First-principles data

Sn2ZrS6, sheet by DFT (PBEsol) => formation energy -0.77 eV/atom
γ-TeO$_{2}$ (P2$_{1}$2$_{1}$2$_{1}$) by DFT (PBEsol) => mean electron effective mass 0.61 m_e